crystal	system	method	remark	minimum Ga-Al distance between adsorbate Ga and surface Al [angstrom]	largest change in Ga-C bond length on adsorption [angstrom]
triethylgallium on clean aluminum (111)	intact molecule, surface coverage 0.91 nm^-2	r2SCAN+rVV10	at best metastable, as a reacted form is lower in r2SCAN+rVV10	2.95	0.062